Computed values

PBEsol run on ZrTi2B2 (I4/mmm, no. 139) finished: lowest zone-centre optic mode frequency (negative when imaginary) = 192.0 cm^-1, ab-plane electron-phonon resistivity at room temperature = 25.65 μΩ-cm, phonon contribution to the c-axis resistivity at room temperature = 25.82 μΩ-cm, λ_e-ph = 0.600, mean free path l_e of conduction electrons at room temperature = 3.433 nm
r2SCAN run on In2SnSe5 (P1, no. 1) finished: lowest zone-centre optic mode frequency (negative when imaginary) = 31.05 cm^-1
PBEsol run on Cu2HgPbS4 (I-42m), at 1 GPa finished: lowest zone-centre optic mode frequency (negative when imaginary) = 46.30 cm^-1
MACE-MPA-0 (machine-learned potential) run on BaSr2CoSi2O8 (P-3m1) finished: lowest zone-centre optic mode frequency (negative when imaginary) = -60.74 cm^-1
PET-OMat-S (machine-learned potential) run on Zr2HgN (Cmcm, no. 63) finished: lowest zone-centre optic mode frequency (negative when imaginary) = 28.88 cm^-1
PET-OMat-S (machine-learned potential) run on Ti4RuAlC2 (P-6m2, no. 187) finished: lowest zone-centre optic mode frequency (negative when imaginary) = 68.05 cm^-1
PBEsol run on Rh2FeAl (P4/mmm, no. 123) finished: lowest zone-centre optic mode frequency (negative when imaginary) = 126.5 cm^-1
PBEsol run on In2AlBAs4 (Amm2, no. 38), at a pressure of 1 GPa finished: lowest zone-centre optic mode frequency (negative when imaginary) = 39.87 cm^-1
r2SCAN run on K2Na2MgZn3P4 (Fmm2), +3% uniaxial strain along [100] finished: lowest zone-centre optic mode frequency (negative when imaginary) = 92.10 cm^-1
PBEsol run on Cd2Mg2STe3 (Pmm2, no. 25) finished: lowest zone-centre optic mode frequency (negative when imaginary) = 31.89 cm^-1
r2SCAN run on SrTiF6 (Fm-3m, no. 225) finished: lowest zone-centre optic mode frequency (negative when imaginary) = -31.42 cm^-1
PBEsol run on SrVO2 (R-3m), on the lattice of CaVO2 finished: lowest zone-centre optic mode frequency (negative when imaginary) = 200.8 cm^-1
PBEsol run on Sc3YO (Pm-3m, no. 221), at a pressure of 0.5 GPa finished: lowest zone-centre optic mode frequency (negative when imaginary) = 179.8 cm^-1
PBEsol run on In6P5Sb (C222) finished: lowest zone-centre optic mode frequency (negative when imaginary) = 49.13 cm^-1, directionally averaged lattice thermal conductivity κ_L at room temperature = 16.30 W/mK, direction-averaged lattice contribution to the thermal conductivity at room temperature with every element isotopically pure = 16.36 W/mK
HSE06 run on CsLiH2 (R3m, no. 160) finished: lowest zone-centre optic mode frequency (negative when imaginary) = -181.0 cm^-1
EAM (force field) run on W2AuPd3 (Pmm2) finished: lowest zone-centre optic mode frequency (negative when imaginary) = 10.38 cm^-1
PBEsol run on Al3GaSi2O10 (Pnn2, no. 34) finished: lowest zone-centre optic mode frequency (negative when imaginary) = 105.2 cm^-1, average electronic part of the relative permittivity = 2.942, directionally averaged long-wavelength refractive index = 1.715
PBEsol run on SrGa2S2Se2 (Cccm, no. 66) finished: lowest zone-centre optic mode frequency (negative when imaginary) = 51.23 cm^-1, average electronic part of the relative permittivity = 6.113, directionally averaged lattice thermal conductivity κ_L at room temperature = 2.671 W/mK, direction-averaged lattice contribution to the thermal conductivity at room temperature with every element isotopically pure = 2.705 W/mK, directionally averaged long-wavelength refractive index = 2.472
r²SCAN+D3(BJ) run on HfPbSe3Te (P3m1, no. 156), +2.4% (0001) biaxial strain, out-of-plane dimension fixed finished: lowest zone-centre optic mode frequency (negative when imaginary) = 15.63 cm^-1
r2SCAN run on Zr8Pd (I4/mmm, no. 139) finished: lowest zone-centre optic mode frequency (negative when imaginary) = -45.44 cm^-1
vdW-DF2 run on SrSnSeO6 (P312, no. 149), at the lattice parameters of SrSnTeO6 finished: lowest zone-centre optic mode frequency (negative when imaginary) = 114.8 cm^-1
HISS run on RuPtO4 (Cmmm, no. 65), +2.4% (001) biaxial strain, out-of-plane dimension fixed (remark: doubtful: the run may have ended in a false, metastable or unconverged electronic or spin state) finished: lowest zone-centre optic mode frequency (negative when imaginary) = -951.1 cm^-1
PET-OMat-S (machine-learned potential) run on merenskyite (PdTe2), -2.25% strain along the [0001] axis, no transverse cell relaxation finished: lowest zone-centre optic mode frequency (negative when imaginary) = 71.89 cm^-1
PBEsol run on SrZrSi2O7 (C2, no. 5) finished: lowest zone-centre optic mode frequency (negative when imaginary) = 54.21 cm^-1, average electronic part of the relative permittivity = 3.431, directionally averaged long-wavelength refractive index = 1.852